| Crystal | Case | Method | Remark | Result |
|---|---|---|---|---|
| hexagonal GaN (P63mc) in which Cd substitutes for 1.39% of the Ga (dopant concentration 6.1×10²⁰ cm⁻³) | periodic array of neutral dopants, at the undoped r2SCAN lattice, site symmetry 3m | r2SCAN | not checked against measurements | interatomic distance from Cd averaged over its first nearest neighbors (1NN) 2.167 Å; minimum nearest-neighbor bond length d_min of Cd 2.162 Å; max. Cd NN distance 2.168 Å; off-site displacement of the cadmium atom 0.01 Å; M_tot per dopant 0.57 Bohr magnetons; mean undoped-host bond length at the substitution site 1.948 Å |
| F-43m InP containing 3.1×10²⁰ cm⁻³ of Cd_In defects (1.56% of In sites) | periodic array of neutral dopants, at the undoped r2SCAN+rVV10 lattice, site symmetry -43m | r2SCAN | not checked against measurements | interatomic distance from Cd averaged over its first nearest neighbors (1NN) 2.545 Å; off-site displacement of the cadmium atom 0.00 Å; mean undoped-host bond length at the substitution site 2.549 Å |
| F-43m InAs containing 2.8×10²⁰ cm⁻³ of Cd_In defects (1.56% of In sites) | periodic array of neutral dopants, at the undoped r2SCAN+rVV10 lattice, site symmetry -43m | r2SCAN | not checked against measurements | interatomic distance from Cd averaged over its first nearest neighbors (1NN) 2.620 Å; off-site displacement of the cadmium atom 0.00 Å; mean undoped-host bond length at the substitution site 2.634 Å |